## tetragonal Ag2Au4Sb (space group I4/mmm)
r2SCAN results
colour CIELAB (L*): 86
colour CIELAB (a*): -4
colour CIELAB (b*): 4
colour CIELAB (C*): 5